{"formula": "Rb2NaAsF6", "sg": "Fm-3m", "xc": "AFQMC on cohesion (against r2SCAN)", "correction by AFQMC to the cohesive energy [eV per atom]": 0.00}
{"formula": "Ni5Pt2", "sg": "P4/mmm", "case": "double counting: fixed, bands: r2scan, kelvin: 600", "xc": "r2SCAN+DMFT at 600 K with a fixed double counting, paramagnetic", "paramagnet's gap by DMFT [eV]": 0.0, "paramagnet's largest lasting local moment along one axis by DMFT [μB]": 0.28, "largest instantaneous local moment along one axis by DMFT [μB]": 1.03}
{"formula": "Cd2SnSiP4", "sg": "I-4", "xc": "r2SCAN+rVV10", "formation energy [eV per atom]": -0.22}
{"formula": "Li2BiS3", "sg": "P-1", "xc": "r2SCAN meta-GGA", "net magnetic moment [μB per atom]": 0.00}
{"formula": "ordered Hg0.2Cd0.8Te", "sg": "R3m", "case": "(11-20) facet", "xc": "r2SCAN+rVV10", "surface energy [J/m²]": 0.35}
{"formula": "ferrocolumbite (FeNb2O6)", "xc": "r2SCAN+U", "remark": "the magnetic order is undecided", "largest atomic moment [μB]": 3.48, "magnetisation [T]": 0.00, "lead of parallel spins over the best other order [meV per magnetic atom]": 0.0, "experiment": "ordered moment = 3.87 μB (for Fe, 4.2 K)"}
{"formula": "Eu2Pd3AuGe4", "sg": "P-4m2", "xc": "r2SCAN meta-GGA", "volume [Å³ per atom]": 19.5}
{"formula": "LiCdPS4", "sg": "I-4", "xc": "r2SCAN meta-GGA", "formation energy [eV per atom]": -0.75}